DFT results

crystal, system, theory, remark, defect level (+2/+1) above EV of 4H-SiC [eV], defect level (+1/0) above EV of 4H-SiC [eV]
an O vacancy near the interface of SiO2 on the polar faces of 4H-SiC, "1.7 Å into the amorphous SiO2 from interface 2, the C face, (000-1), of 4H-SiC against SiO2, at a site bonded to 2 Si", DFT-r2SCAN, one site in one model; a metastable level in HSE06; the same calculation in HSE06 missed its lab check, 0.34, 0.36